Formula & Case & Functional & Remark & ΔE_el for the reaction [eV] & Gibbs free energy change at 200 °C for gaseous reactants and products each at 1 bar [eV] & Gibbs free energy change at 300 °C for gaseous reactants and products each at 1 bar [eV] & Gibbs free energy change at 400 °C for gaseous reactants and products each at 1 bar [eV] \\
\hline
reaction 2 Mo(s) + B2H6(g) → 2 MoB(s) + 3 H2(g) & - & r²SCAN+rVV10//rev-vdW-DF2 & not checked against measurements & -2.09 & -3.41 & -3.61 & -3.82 \\
reaction 3 Rh(Me-amd)(CO)2(g) + 4 SiH4(g) → Rh3Si4(s) + 9/4 HMe-amd(g) + 3/4 CH3NCCH2(g) + 3/4 HCN(g) + 6 CO(g) + 8 H2(g) & HMe-amd: N,N'-dimethylacetamidine, Me-amd: N,N'-dimethylacetamidinate & optB88-vdW//rev-vdW-DF2 & this method missed its lab check, putting depositions too far uphill & 0.41 & -6.65 & -7.98 & -9.32 \\
conversion of one IrF6(g) with 3 CH3CH2OH(g) to Ir(s), releasing 3 CH3CHO(g) and 6 HF(g) & - & optB88-vdW//rev-vdW-DF2 & this method missed its lab check, putting depositions too far uphill & -3.07 & -7.01 & -7.73 & -8.47 \\
the reaction Al(CH3)3(g) + RuO4(g) + 9/2 H2(g) → RuAl(s) + C2H6(g) + CH4(g) + 4 H2O(g) & - & r²SCAN+rVV10//rev-vdW-DF2 & this method missed its lab check, putting depositions too far uphill & -9.96 & -8.79 & -8.73 & -8.65 \\